amorphous Al$_{2}$O$_{3}$ with a surface fluorine density of 7.2 nm⁻², N atom (bonded to N) of intact adsorbed N2O, θ = 0.90 nm⁻² | r²SCAN+rVV10 (remark: one small patch, and a learned potential made the glass; the surface is metastable, as it has a lower form) | bond length N-N: 1.11 Å | height above the adsorbate-free surface's top heavy atom: 1.5 Å